Computed values

LAK ΔSCF on r2SCAN geometries gives an O atom (neighbours Ga at 1.87 Å (which has 4 O), In at 2.15 Å (5 O), In at 2.18 Å (6 O); 2.6 Å from the defect) at an O vacancy (charge +2; the missing O was bonded to 1 In and 2 Ga; nearest metals Ga at 2.2 Å, In at 2.3 Å, Ga at 2.4 Å, Ga at 3.4 Å and Zn at 3.5 Å) in amorphous In-Ga-Zn-O (In:Ga:Zn = 2:3:1) (remark: not checked against measurements; a learned potential made the glass; without the cell's charged background, about 0.2 eV higher per unit of positive charge) a ΔBE(O 1s) relative to the O mean in the defect-free film of 0.05 eV. LAK on r2SCAN geometries gives an O atom (bonded to 4 In; 2.96 Å from the defect) at interstitial H (charge -1; as a hydroxyl; nearest metals Ga at 2.3 Å, In at 2.4 Å, Zn at 2.7 Å, In at 2.7 Å and Zn at 2.8 Å) in amorphous In-Ga-Zn-O (In:Ga:Zn = 2:1:2) (remark: such values missed their lab check; a learned potential made the glass; it may ionize in a larger cell; metals trap two of the electrons, and in HSE06 such forms are almost never as stable as charge +1) a C_Q(¹⁷O) of -0.67 MHz. RPBE predicts that NbN (niobium mononitride) [Fm-3m] (under [111] uniaxial tensile stress) (remark: in r2SCAN the structure is unstable, or nearly so, even before it's strained) has a σ_true at 45% tensile strain of 88.1 GPa, a σ_true at 47.5% tensile strain of 89.1 GPa, a σ_true at 50% tensile strain of 89.5 GPa, a σ_true at 52.5% tensile strain of 89.4 GPa, a σ_true at 55% tensile strain of 88.7 GPa and a σ_true at 57.5% tensile strain of 87.4 GPa. RPBE//rev-vdW-DF2 gives the reaction Mo(CH2CHCH2)Cp(CO)2* → Mo(CH2CHCH2)(CO)2* + (Cp)* on Mo(110) precovered with 4.6 H per nm² (1.75 nm² cell) (remark: a bond is so stretched that an adsorbate may be little more than its pieces; an adsorbed state may be short-lived; DFT didn't follow the whole path) a forward activation barrier from the adsorbed reactant of 2.15 eV. BEEF-vdW on rescaled rev-vdW-DF2 geometries predicts that germanium incorporated substitutionally at one site in the highest atomic plane of the stepped ruthenium (10-15) surface (remark: the same calculation in rev-vdW-DF2 missed its lab check on pure metals) has a reaction energy ΔE for host + Ge(s) → Ge-substituted host + Ru(s) of -2.01 eV and an E_segr from a like site at 3.9 Å depth to this site (negative if exothermic) of -2.19 eV. LAK on r2SCAN geometries predicts that an O atom (bonded to 1 Ga and 2 Zn; 3.46 Å from the defect) at an O vacancy (charge +2; the missing O was bonded to 3 In and 1 Zn; nearest metals In at 1.8 Å, Zn at 2.2 Å, In at 2.4 Å, In at 2.6 Å and Zn at 3.3 Å) in melt-quenched amorphous InGaZnO₄ (quench rate 270 K/ps) (remark: such values missed their lab check; a learned potential made the glass; includes a lasting rearrangement of the glass) has a C_Q(¹⁷O) of 4.56 MHz. PBEsol gives titanium on the carbon site in 4H-silicon carbide [P6₃mc] (4H phase, off-center Ti_C(h) in the +2 charge state, akin to a vacancy-interstitial complex) (remark: from a small supercell, whose images affect the defect strongly) a distance r(Ti–C) to the 2 nearest C atoms adjacent to Ti or to its site before relaxation of 2.13 Å, a longitudinal force constant between Ti and each of the 2 nearest C atoms neighboring it or its starting site of 7.7 eV/Å², a shortest Ti–Si distance among the neighbors of Ti and of its initial site of 2.23 Å, a Ti–Si bond-stretching force constant (closest Si atom among the neighbours of Ti and of its original site) of 15.1 eV/Å², a length of each of the 2nd through 3rd shortest Ti–Si contacts, counting neighbors of Ti and of its unrelaxed position of 2.34 Å and a Ti–Si stretching force constant for the 2nd to 3rd nearest Si atoms among the neighbors of Ti and of its initial site of 11.1 eV/Å². transition-state theory on r2SCAN+rVV10 gives tricarbonyl(trimethylenemethane)ruthenium adsorbed on a full inhibitor layer of CF3COOH (bound by CF3COOH + OH* → C2O2F3* + H2O; 3.4 per nm²) on amorphous SiO₂ with 4.1 OH/nm² (1.45 nm² slab cell, gas phase at 10 Pa) (remark: not checked against measurements; one patch of a glass that a learned potential made; the slab has a lower form; with estimated vibrations) a log10(equilibrium coverage) of the molecularly adsorbed species at 250 °C, as a fraction of sites and with reactions neglected of -8.3. HSE06 gives silicon on the arsenic site in InAs (indium(III) arsenide) (net charge -1 e) an isotropic on-site force constant of Si of 11.1 eV/Å². HSE06 gives carbon on the oxygen site in polar orthorhombic hafnia [Pca2₁] (charge +3, spin 1/2, on the O site with 4 Hf at a mean 2.18 Å, about C1 symmetry, nucleus: Hf with 7 O at 2.02 to 2.28 Å, 3.21 Å from the atom with the most spin) (remark: the electron may be partly the host's own; the isotropic part lacks core polarization) an isotropic component of the ¹⁷⁷Hf hyperfine tensor of 30.0 MHz and a ¹⁷⁷Hf anisotropic hyperfine parameter b (A∥ = a + 2b) of 1.89 MHz. optB86b-vdW on r2SCAN geometries predicts that Ta in solid solution in HfN (hafnium mononitride) [Fm-3m] (rich limits from the elemental reference phases or the onset of spontaneous vacancy formation, neglecting secondary compound phases) (remark: not checked against measurements) has an equilibrium activation energy for diffusion by the interstitial mechanism, relative to its most stable site (Hf-rich limit) of 11.79 eV and an equilibrium activation energy for diffusion by the interstitial mechanism, relative to its most stable site (N-rich limit) of 13.45 eV. PBEsol gives the band of the Ge-H stretch of GeH bonded to three Si (one mode per cell) at the reacting site after the step Si-H* + MoO2Cl2 → Si-MoO2Cl* + HCl on H/Si₀.₅Ge₀.₅(100)-(2×1) with two H per dimer (one on each atom) (supercell cross-section 1.2 nm²) (remark: not checked against measurements; one random arrangement of the alloy; the product may have lower forms) an infrared band strength per cell for out-of-plane polarisation of 10 km/mol.